First-principles data

bixbyite In₂O₃ [Ia3̄], Be dopant on an In site, charge 0, spin 1/2, on the In site with 6 O at a mean 2.19 Å, about C1 symmetry, nucleus: In with 6 O at 2.14 to 2.28 Å, 2.25 Å from the atom with the most spin
functional: HSE06
remark: a lower, rearranged state exists; the isotropic part lacks core polarization
isotropic ¹¹⁵In hyperfine coupling a: -70.5 MHz
axial ¹¹⁵In hyperfine coupling b (A∥ = a + 2b): -1.98 MHz